Calculated properties

Ca3IrIn3Ge2 [P-62m] by PET-OMAD-S (machine-learned potential) => volume per atom 22.2 Å3/atom